[HSE06+D3] PtSSe (C2/m), sheet, 4 layers: ionization potential = 5.7 eV